Calculated properties

With r2SCAN meta-GGA, we obtain for Cu6 Ta1 Ti2 (space group P6/mmm) (P = 4.5 GPa) a relative volume change of -2.585 %.
With PET-MAD-S 1.6 (machine-learned potential), we obtain for F1 N2 Na2 (space group C2/m) an E_form of -1.23 eV/atom.
Calculations on NbW2CoAl2 (space group Pmma) with DFT (PBEsol) yield a DOS within ~0.4 eV of E_F of 0.815 states/eV per atom, an arithmetic mean of the Voigt and Reuss shear moduli of 46.90 GPa, an E_Hill of 130.8 GPa, a ν_H of 0.394, a speed of sound (longitudinal, polycrystalline) of 4.955 km s⁻¹ and a polycrystalline transverse sound velocity of 2.072 km s⁻¹.
With HSEsol, we obtain for TiNiGe half-Heusler (uniaxially strained by +0.8% along [111]) an atomic volume of 14.4 Å³/atom.
Calculations on Ca1 O6 Pb2 Ru1 (space group R3) (ordering with R3 symmetry, 71% of pairs unlike) with HISS (remark: doubtful: it includes the strain energy of another functional's geometry) yield an energy difference ΔE with respect to the R-3 arrangement having 57% dissimilar-atom pairs of 23.46 meV per atom.
Calculations on KRb5Cu2Br4 (space group C2/m) (on the lattice of KRb5Au2Br4) with DFT-LDA (remark: doubtful) yield a directionally averaged hole effective mass (harmonic mean) of 1.868 m0.
Calculations on FeCo2Pt4Ni (space group P2/m) (-1% biaxial strain in the (100) plane) with DFT (PBEsol) yield a lattice parameter along the a axis of 4.561 Å, a b lattice parameter of 2.644 Å, a c lattice constant of 8.714 Å, a ρ_calc of 16.31 g/cc, a mean nearest-neighbour distance of 2.611 Å and a smallest first-neighbour distance of nickel of 2.618 Å.
With DFT (PBEsol), we obtain for Co3 Mo2 Ru1 (space group R-3m) a DOS within ~0.2 eV of E_F of 1.534 states/eV per atom, a DOS spin polarization near E_F of -17.71 % and a largest on-site spin moment of 0.729 Bohr magnetons.
Calculations on NiVO4 (space group P2/c) (at 6 GPa) with WC yield a DOS within ~0.4 eV of E_F of 0.412 states/eV per atom, a DOS spin polarization near E_F of 39.65 % and a largest on-site spin moment of 0.672 Bohr magnetons.
With HISS, we obtain for Ca1 Ni1 Si2 (space group R-3m) a bulk modulus of 92 GPa.
With DFT (PBEsol), we obtain for Mo1 Si2 Ta5 (space group P-4m2) an E_form of -0.35 eV/atom.
With DFT (PBEsol), we obtain for Hg1 Se2 Zn1 (space group Cm) (ordering with Pm symmetry, 50% of pairs unlike) an energy per atom referenced to the R3m atomic arrangement of -0.002 meV per atom.